Simulation summary

Formula	Space group	System	Theory	Remark	Total magnetic moment per atom [Bohr magnetons per atom]
BaMoF₆	#148	(112̄0)-oriented surface, film thickness 15.9 Å	DFT-PBEsol	-	0.25
K₃CrH₆	#225	(110)-oriented surface, film thickness 8.9 Å	DFT-r2SCAN	-	0.30
Co₃Ag	#187	(112̄0)-oriented surface, film thickness 5.2 Å	WC	-	1.31
MnCoPtAl	#216	(110)-oriented surface, film thickness 4.2 Å	DFT-PBEsol	-	1.20
Sr₂LaFeO₆	#225	-	DFT-PBEsol	not the ground state	0.30
MnAgIn₂S₄	#121	-	v2-sregTM	-	0.53
WRhNi6	I4/mmm	-	DFT-r2SCAN	-	0.25
CrIr₃	#194	(0001)-oriented surface, film thickness 6.4 Å	vdW-DF-C09	doubtful	0.07